Calculated properties

Task: estimate the PBEsol result for a (131)-oriented Ti₂Nb₆B surface in No. 63.
Answer: WF 4.4 eV

Task: estimate the r²SCAN result for delta′-NbN (spin-orbit: if heavy).
Answer: minimum over directions of the phonon-limited resistivity ρ at room temperature (r2SCAN, with SOC correction if any) 15.35 μΩ-cm, ratio of worst-direction to best-direction resistivity in r2SCAN, after any SOC correction 1.27, ρ_ph(77 K) from Ziman's formula (r2SCAN, with any SOC correction) 1.26 μΩ-cm, d ln ρ_e-ph/dT at room temperature (r2SCAN, SOC-corrected where applicable) 0.457 % per K, Drude relaxation time at room temperature (r2SCAN, with any spin-orbit correction) 28.5 fs and plasma energy ħω_p calculated with r2SCAN, including any SOC shift 3.10 eV

Q: What does r²SCAN give for Hg₂AuPO₄ in No. 55?
A: The cell volume per atom is 16 A^3/atom.

Task: estimate the r2SCAN+D4 result for Sc₂HfH₆ in No. 164.
Answer: mass per unit volume 5.80 g/cm3, energy above the lowest-energy combination of other phases 6 meV atom⁻¹ and D(E_F) 0.18 per eV per atom

Q: What does r²SCAN give for CrPd₂ in No. 71?
A: The formation enthalpy is -0.2 eV per atom.

Q: What does r²SCAN give for Sc₂WN₄ in No. 227?
A: The net spin moment is 0.0 μB/atom.

Task: estimate the r²SCAN result for Pt₃Al₅Ge in No. 156.
Answer: net spin moment 0.0 μB/atom

Q: What does r2SCAN, from the optical spectrum give for Zr5Al4 in P63/mcm?
A: The free-carrier plasma frequency ω_p is 2.81 eV.

Q: What does Boltzmann equation in PET-MAD, on a structure that the potential relaxed and DFT didn't give for IrSiAs in No. 31 (temperature: 300)?
A: The proportion of lattice thermal conductivity due to interband phonon tunnelling at room temperature (Boltzmann transport, machine-learned interatomic potential) is 0.09 %, the fractional four-phonon scattering rate Γ_4/Γ_tot of heat-carrying phonons at room temperature from the Boltzmann transport equation (BTE) using an ML interatomic potential is 3.6 %, the phonon MFP at 50% of cumulative κ_L at room temperature from the Boltzmann transport equation with an MLIP is 105.9 nm, the aa component of the lattice thermal conductivity tensor at room temperature (phonon Boltzmann equation, ML interatomic potential) is 29.05 W/mK, the lattice thermal conductivity along the b axis at room temperature from the Boltzmann transport equation with a machine-learning potential is 25.07 W/mK and the c-axis lattice thermal conductivity at room temperature from the Boltzmann transport equation with a machine-learned potential is 31.90 W/mK.

Task: estimate the r²SCAN result for CsLaSiO4 in P212121 (temperature: 300).
Answer: lattice thermal conductivity κ_L in the c direction at room temperature from the phonon BTE with the r2SCAN functional 0.78 W/mK

Q: What does PBEsol give for a (0001)-oriented Ca₂Pt₃In surface in No. 166?
A: The surface energy σ is 1.1 J/m².

Q: What does r²SCAN give for Pb₃BiNiNb₃O₁₃ in No. 1?
A: The bulk modulus B is 95 GPa.

Task: estimate the DD-r2SCANH with spin-orbit coupling result for chalcopyrite-type ZnGeP₂.
Answer: DD-r²SCANH direct–fundamental gap difference E_g,dir − E_g 0.18 eV

Task: estimate the r2SCAN+U result for Ag2NiTeO6 in R3.
Answer: E(lowest non-FM order) − E(FM) 7 meV per magnetic atom

Task: estimate the HSE06 result for Li2Nb4O11 in Cc (remark: without LO-TO splitting).
Answer: highest phonon wavenumber at q = 0 (without LO–TO splitting) 923 cm⁻¹

Q: What does Boltzmann equation in r2SCAN+rVV10 give for RbCuSe₄ in No. 19 (temperature: 300)?
A: The average lattice thermal conductivity at room temperature (r2SCAN+rVV10) is 0.72 W/mK, the smallest eigenvalue of the κ_L tensor at room temperature (r2SCAN-BTE) is 0.44 W/mK, the ratio of κ_L in the most conductive direction to that in the least conductive at room temperature (Boltzmann transport, r²SCAN) is 2.92, the mean phonon Γ/ω at room temperature (r2SCAN BTE) is 3.61 % and the r2SCAN BTE coherent share of κ_lat at room temperature is 14.78 %.

Q: What does HSEsol give for BaHfP₂ in No. 122?
A: The calculated E_g is 1.6 eV.

Task: estimate the Boltzmann equation in r2SCAN result for CsY₂Ag₃Te₅ in No. 63 (temperature: 300).
Answer: average κ_L (r2SCAN, 300 K) 0.66 W/mK, smallest eigenvalue of the κ_L tensor at room temperature (r2SCAN-BTE) 0.51 W/mK, ratio of κ_L in the most conductive direction to that in the least conductive at room temperature (Boltzmann transport, r²SCAN) 1.70, mean phonon Γ/ω at room temperature (r2SCAN BTE) 6.45 % and r2SCAN BTE coherent share of κ_lat at room temperature 27.58 %

Q: What does r²SCAN give for Sc3SeS3 in Cm?
A: The mass per unit volume is 3.49 g/cm3, the energy above the lowest-energy combination of other phases is 47 meV atom⁻¹, the cohesive energy E_c is 5.45 eV per atom and the D(E_F) is 0.37 per eV per atom.

Q: What does r2SCAN+rVV10 give for a (0001)-oriented ThCu₂P₂ surface in No. 164?
A: The IP is 4.5 eV.

Task: estimate the r²SCAN result for Au₁₀Ga₂Al₃₃N₃₅ in No. 156.
Answer: mass per unit volume 6.34 g/cm3, energy above the lowest-energy combination of other phases 26 meV atom⁻¹, cohesive energy E_c 5.43 eV per atom and D(E_F) 0.04 per eV per atom

Q: What does r2SCAN+rVV10 give for TlNbI₃Br₃ in No. 146?
A: The mass per unit volume is 5.11 g/cm3, the energy above the lowest-energy combination of other phases is 28 meV atom⁻¹ and the cohesive energy E_c is 3.01 eV per atom.

Q: What does r²SCAN give for Li5Pd4Pt in R-3m?
A: The cell volume per atom is 14 A^3/atom.

Task: estimate the r2SCAN+rVV10 result for Ge₂Te₃ in No. 166.
Answer: majority-minus-minority spin polarisation of the current 0.00 %, r.m.s. velocity on the Fermi surface 6.23 10⁵ m/s, minimum plasma frequency over all directions 3.49 eV, product of bulk resistivity and electron mean free path 17.7 10⁻¹⁶ Ω m², ρ × λ (best axis) 16.0 10⁻¹⁶ Ω m² and resistivity × electron MFP, worst axis 22.5 10⁻¹⁶ Ω m²

Q: What does Boltzmann equation in PET-MAD, on a structure that the potential relaxed and DFT didn't give for ZnGaSbTe in No. 160 (temperature: 300)?
A: The mean LTC at room temperature (phonon Boltzmann equation, machine-learned force field) is 18.55 W/mK, the lattice thermal conductivity (LTC) along the highest-LTC direction, MLFF-based BTE, 300 K is 18.94 W/mK, the phonon thermal conductivity κ_ph in the direction where it is lowest, from the Boltzmann equation with an ML potential at room temperature is 18.35 W/mK, the κ_L,max/κ_L,min at room temperature (MLIP, BTE) is 1.03, the Tr(κ_L)/3 of the isotope-pure crystal at room temperature from the phonon Boltzmann equation with an ML interatomic potential is 19.10 W/mK and the mean relative phonon linewidth at room temperature (BTE, machine-learning potential) is 0.68 %.

Task: estimate the r²SCAN result for Ag₅Pb₂O₆ in No. 162.
Answer: formation enthalpy -0.6 eV per atom

Q: What does r²SCAN give for Ru₂Os₄Ir in No. 194?
A: The mass per unit volume is 19.72 g/cm3, the energy above the lowest-energy combination of other phases is 2 meV atom⁻¹, the cohesive energy E_c is 7.48 eV per atom and the D(E_F) is 0.67 per eV per atom.

Task: estimate the r²SCAN result for Rb2MgCl4 in Pnma.
Answer: cell volume per atom 38 A^3/atom

Q: What does r²SCAN give for a (112̄6)-oriented Hf₃O surface in No. 167?
A: The surface energy σ is 2.2 J/m².

Q: What does r2SCAN+rVV10 give for SrB₂O₄ in No. 193 (remark: without LO-TO splitting)?
A: The highest phonon wavenumber at q = 0 (without LO–TO splitting) is 1604 cm⁻¹.

Task: estimate the Boltzmann equation in PET-MAD, on a structure that the potential relaxed and DFT didn't result for Mg₃Ta₆O₁₁ in No. 164 (temperature: 300).
Answer: proportion of lattice thermal conductivity due to interband phonon tunnelling at room temperature (Boltzmann transport, machine-learned interatomic potential) 1.81 %, fractional four-phonon scattering rate Γ_4/Γ_tot of heat-carrying phonons at room temperature from the Boltzmann transport equation (BTE) using an ML interatomic potential 2.6 %, phonon MFP at 50% of cumulative κ_L at room temperature from the Boltzmann transport equation with an MLIP 77.6 nm, aa component of the lattice thermal conductivity tensor at room temperature (phonon Boltzmann equation, ML interatomic potential) 11.64 W/mK, lattice thermal conductivity along the b axis at room temperature from the Boltzmann transport equation with a machine-learning potential 11.64 W/mK and c-axis lattice thermal conductivity at room temperature from the Boltzmann transport equation with a machine-learned potential 9.48 W/mK

Task: estimate the r2SCAN+rVV10 result for In4AsP3 in P-43m (temperature: 300).
Answer: lattice thermal conductivity κ_L in the c direction at room temperature from the phonon BTE with the r2SCAN functional 40.76 W/mK